First-principles data

formula, symmetry, system, theory, remark, work function [eV]
(010)-oriented Sc4ZrN5 surface, Immm, film thickness 4.5 Å, r2SCAN, -, 1.96
(100)-oriented BaRhPdSb2 surface, P4/nmm, film thickness 4.7 Å, PBEsol, -, 3.38
Sn2Te2Se, R-3m, "two-dimensional structure, 1 ML", optB86b-vdW, -, 4.94
ScVSb, -, "(001) slab, approximately 13 Å thick, indexed in the unit cell of the ordered structure", HSE06, -, 3.62
(010)-oriented Sc5SbSe4 surface, Immm, film thickness 9.7 Å, LDA, -, 3.42
(010)-oriented Au3Ag2CuIn2 surface, Cm, film thickness 7.5 Å, PBEsol, -, 4.39
(100)-oriented VZnGa2 surface, I-4m2, film thickness 7.3 Å, LDA, "doubtful: the cells may be in different spin or electronic states, so their differences needn't come from the stated change", 4.21
(010)-oriented LaYFe2CGe2 surface, Cm, film thickness 8.0 Å, PBEsol, -, 3.89
(11-20)-oriented Mo2Ru3Ni surface, P3m1, film thickness 4.1 Å, r2SCAN, -, 4.22
(001)-oriented ZrPdIn2 surface, Cmcm, film thickness 13.9 Å, r²SCAN-L, -, 4.08
ScAuSn, -, "(10-10) slab, approximately 8 Å thick, indexed in the ordered unit cell, with Pd on the outermost Au sites", PBEsol, -, 4.57
TaGeSb, P4/nmm, "(100) surface, 9.3 Å film", LDA, -, 4.66
(11-20)-oriented Ge3Si2C surface, P3m1, film thickness 5.5 Å, r2SCAN, -, 4.80
(100)-oriented BaCaCuO3 surface, C2/m, film thickness 12.4 Å, PBEsol, doubtful, 2.06
ZrAuGa, F-43m, "(110) surface, 17.6 Å film", HISS+SOC, -, 4.07
(10-10)-oriented YbZnPb surface, P6_3mc, film thickness 4.1 Å, LDA, -, 3.83